1. monoclinic ZrO2 (No. 14), Nb atom occupying a Zr lattice site next to a Ga atom occupying a Zr lattice site, net charge 0 e: r2SCAN average net Bader charge of 2 oxygen atoms at a distance of 3.0 Å from the defect centre -1.27 e, Bader charge of one Zr atom 3.1 Å from the defect center 2.67 e, average net Bader charge of 2 oxygen atoms at a distance of 3.2 Å from the defect centre -1.31 e, average net Bader charge of 2 oxygen atoms at a distance of 3.8 Å from the defect centre -1.33 e, Bader charge of one Zr atom 4.4 Å from the defect center 2.67 e, Bader charge of one Zr atom 5.2 Å from the defect center 2.67 e
2. monoclinic HfO2, Sr atom occupying a Hf lattice site next to a F atom occupying an O lattice site, defect charge -1, O site with CN = 3, host d(O–Hf) = 2.04–2.14 Å: r2SCAN Bader charge of one O atom 3.1 Å from the defect center -1.31 e, Bader charge of one Hf atom 3.1 Å from the defect center 2.65 e, average net Bader charge of 2 oxygen atoms at a distance of 3.3 Å from the defect centre -1.35 e, Bader charge of one Hf atom 3.4 Å from the defect center 2.63 e, average net Bader charge of 2 oxygen atoms at a distance of 3.5 Å from the defect centre -1.32 e, O QTAIM charge (single atom, 3.6 Å from the defect centre, lower-valued of 2 site types there) -1.36 e
3. α-cristobalite SiO2(101) with 4.9 Q³ silanols/nm², O atom (in C4H10AlO3; bonded to 2 O) of the adsorbed product of the step O-AlEt2* + O3 → O-AlEt(CH2CH2-OOOH)* (earlier: AlEt3 monomer binds at O-H and loses Et as C2H6), coverage 0.61 × 10¹⁴ cm⁻²: r2SCAN on r2SCAN+rVV10 geometries (remark: the product may have lower forms; less sure, as electrons probably drifted into a level that the hole pulls down) net Bader charge of the core-ionized oxygen atom, core-hole charge included 0.03 e, Bader electron gain ΔN of the adsorbate in response to core ionization (overestimates the transferred charge) 0.11
4. adsorbate-free hexagonal La2O3(0001), O atom (in OH; bonded to H, and to 2 La of the surface; accepting an H bond from O) of reacted H2O2 (split into 2 × OH (on La)), coverage 0.83 × 10¹⁴ cm⁻²: r2SCAN on r2SCAN+rVV10 geometries (remark: other products may be lower; a little less sure, as it converged slowly) net Bader charge of the core-ionized oxygen atom, core-hole charge included -0.84 e, Bader electron gain ΔN of the adsorbate in response to core ionization (overestimates the transferred charge) 0.22